{"formula": "GaAl3N4", "sg": "Cm", "case": "-0.5% biaxial strain in the (001) plane", "xc": "DFT-PBEsol", "largest Al–ligand distance in the first coordination shell [Å]": 1.906, "strain along the (001) plane normal [%]": 0.356}
{"formula": "Al5 Zn2", "sg": "C2/m, #12", "case": "+3% (001) biaxial strain", "xc": "DFT-r2SCAN", "largest Al–ligand distance in the first coordination shell [Å]": 2.929, "strain along the (001) plane normal [%]": -1.921}